DFT results

TaRbTe3 (space group P6_3/mmc) by r2SCAN+rVV10 => interband ε2 at 0.5 eV 10, interband ε2 at 0.75 eV 6.1, interband ε2 at 1 eV 14, interband ε2 at 1.25 eV 20, interband ε2 at 1.5 eV 16, interband ε2 at 2 eV 7.0
Mo5NbTa2 (space group I4/mmm) by r²SCAN => interband ε2 at 3 eV 21, interband ε2 at 5 eV 19
Ga3In2Mg4 (space group C2/m) by r²SCAN => interband ε2 at 0.5 eV 160, interband ε2 at 0.75 eV 103, interband ε2 at 1 eV 64, interband ε2 at 1.25 eV 44, interband ε2 at 1.5 eV 35, interband ε2 at 2 eV 22
In8Mg4Sr (space group I4/mmm) by r²SCAN => interband ε2 at 0.5 eV 141, interband ε2 at 0.75 eV 78, interband ε2 at 1 eV 48, interband ε2 at 1.25 eV 38, interband ε2 at 1.5 eV 31, interband ε2 at 2 eV 26
Ca2ZnGe3 (space group Pmm2) by r²SCAN => interband ε2 at 0.5 eV 25, interband ε2 at 0.75 eV 25, interband ε2 at 1 eV 17, interband ε2 at 1.25 eV 11, interband ε2 at 1.5 eV 9.9, interband ε2 at 2 eV 10
Y2Zn3Si (space group Pmm2) by r²SCAN => interband ε2 at 0.5 eV 50, interband ε2 at 0.75 eV 45, interband ε2 at 1 eV 23, interband ε2 at 1.25 eV 21, interband ε2 at 1.5 eV 16, interband ε2 at 2 eV 9.9
CuRhCaGe2 (space group I-4m2) by r²SCAN => interband ε2 at 0.5 eV 62, interband ε2 at 0.75 eV 46, interband ε2 at 1 eV 28, interband ε2 at 1.25 eV 14, interband ε2 at 1.5 eV 11, interband ε2 at 2 eV 6.2
AlZr2Sb3 (space group P-4m2) by r²SCAN => interband ε2 at 0.5 eV 27, interband ε2 at 0.75 eV 19, interband ε2 at 1 eV 16, interband ε2 at 1.25 eV 15, interband ε2 at 1.5 eV 13, interband ε2 at 2 eV 13
InCu3Pd4 (space group P4/mmm) by r²SCAN => interband ε2 at 3 eV 9.2, interband ε2 at 5 eV 5.4
W5Si3 (space group I4/mcm) by r²SCAN => interband ε2 at 3 eV 21, interband ε2 at 5 eV 13
Sc6SbP2S3 (space group C2/m) by r²SCAN => interband ε2 at 0.5 eV 44, interband ε2 at 0.75 eV 16, interband ε2 at 1 eV 6.5, interband ε2 at 1.25 eV 5.5, interband ε2 at 1.5 eV 5.1, interband ε2 at 2 eV 6.4
Zr6AgIn5 (space group Cmmm) by r²SCAN => interband ε2 at 0.5 eV 57, interband ε2 at 0.75 eV 33, interband ε2 at 1 eV 27, interband ε2 at 1.25 eV 19, interband ε2 at 1.5 eV 17, interband ε2 at 2 eV 14
GaBaAs (space group C2/m) by r2SCAN+rVV10 => interband ε2 at 0.5 eV 1.2, interband ε2 at 0.75 eV 3.4, interband ε2 at 1 eV 7.7, interband ε2 at 1.25 eV 9.7, interband ε2 at 1.5 eV 9.6, interband ε2 at 2 eV 7.3
Sn3InMg4Ba2 (space group P-4m2) by r²SCAN => interband ε2 at 0.5 eV 15, interband ε2 at 0.75 eV 11, interband ε2 at 1 eV 12, interband ε2 at 1.25 eV 12, interband ε2 at 1.5 eV 13, interband ε2 at 2 eV 15
NdPt (space group Cmcm) by r²SCAN => interband ε2 at 0.5 eV 32, interband ε2 at 0.75 eV 26, interband ε2 at 1 eV 14, interband ε2 at 1.25 eV 11, interband ε2 at 1.5 eV 10, interband ε2 at 2 eV 13
ZnIr2Ge (space group P4/mmm) by r²SCAN => interband ε2 at 3 eV 13, interband ε2 at 5 eV 9.1